Simulation summary

At the HSE06 level, a N_i[0] center in Pd2Te3 (R-3) (40-atom cell) shows a density of states within about 0.4 eV of the Fermi level of 0.395 states/eV per atom.
At the r2SCAN level, Nb substituting for Mo in Ti6MoFe (I4/mmm) (1 in 4) shows a density of states within about 0.4 eV of the Fermi level of 1.356 states/eV per atom.